β-CuPd(110), sites: 1
functional: RPA, on RPBE's structures
adsorption energy ΔE_ads of H at the random-phase approximation (RPA) level: -0.53 eV